Computed values

HSE06 run on F on O's site in amorphous In-Ga-Zn oxide (In:Ga:Zn = 3:1:2), at an O site originally bonded to In at 2.08 Å, In at 2.16 Å, In at 2.20 Å, In at 2.28 Å (remark: a learned potential made the glass; not checked against measurements; one site in one model) finished: Fermi level, counted upwards from the conduction band minimum, at which the ion takes two electrons and parts into a neutral O vacancy and a distant ion (charge +1) = 0.47 eV
HSE06 (relaxed in HSE06) run on single Cl-for-O substitution in an amorphous InGaZnO4 model obtained by cooling at 3 K ps⁻¹, O site, original bond lengths Ga–O 1.88 Å, Zn–O 2.02 and 2.10 Å, In–O 2.29 Å (remark: a learned potential made the glass; not checked against measurements; one site in one model; includes a lasting rearrangement of the glass) finished: Fermi level, counted upwards from the conduction band minimum, at which the ion takes two electrons and parts into a neutral O vacancy and a distant ion (charge +1) = 0.59 eV
DD-PBE0 run on Cl_O in amorphous In-Ga oxide (In:Ga = 1:1), O site originally coordinated by two Ga at 1.84 and 1.86 Å and one In at 2.08 Å (remark: a learned potential made the glass; not checked against measurements; one site in one model; a lower form exists; includes a lasting rearrangement of the glass) finished: Fermi level, counted upwards from the conduction band minimum, at which the ion takes two electrons and parts into a neutral O vacancy and a distant ion (charge +1) = 0.13 eV
HSE06 (relaxed in HSE06) run on F on O's site in amorphous In-Ga oxide (In:Ga = 1:5), at an O site originally bonded to Ga at 1.87 Å, Ga at 1.89 Å, In at 2.13 Å (remark: a learned potential made the glass; not checked against measurements; one site in one model) finished: Fermi level, counted upwards from the conduction band minimum, at which the ion takes two electrons and parts into a neutral O vacancy and a distant ion (charge +1) = 0.38 eV
r2SCAN run on F_O defect in a-In-Ga-Zn-O with a cation ratio of In:Ga:Zn = 1:3:6, at an O position whose bonds to Zn were 1.97, 1.97, 1.98 and 2.07 Å long before the defect was created (remark: a learned potential made the glass; not checked against measurements; one site in one model) finished: Fermi level, counted upwards from the conduction band minimum, at which the ion takes two electrons and parts into a neutral O vacancy and a distant ion (charge +1) = 0.69 eV
DD-PBE0 run on F_O defect in a-In-Ga-Zn-O with a cation ratio of In:Ga:Zn = 3:1:1, 3-fold O site, pre-defect bonds to In of 2.03/2.06/2.09 Å (remark: a learned potential made the glass; not checked against measurements; one site in one model) finished: Fermi level, counted upwards from the conduction band minimum, at which the ion takes two electrons and parts into a neutral O vacancy and a distant ion (charge +1) = 0.39 eV
HISS run on Cl on O's site in amorphous In-Zn oxide (In:Zn = 1:5), at an O site originally bonded to Zn at 1.94 Å, Zn at 1.94 Å, Zn at 2.03 Å, Zn at 2.14 Å (remark: a learned potential made the glass; not checked against measurements; one site in one model; includes a lasting rearrangement of the glass) finished: Fermi level, counted upwards from the conduction band minimum, at which the ion takes two electrons and parts into a neutral O vacancy and a distant ion (charge +1) = 1.07 eV
HSE06 (relaxed in HSE06) run on Cl_O in a-Ga2O3, 3-fold O site, pre-defect bonds to Ga of 1.81/1.87/1.92 Å (remark: a learned potential made the glass; not checked against measurements; one site in one model) finished: Fermi level, counted upwards from the conduction band minimum, at which the ion takes two electrons and parts into a neutral O vacancy and a distant ion (charge +1) = -0.71 eV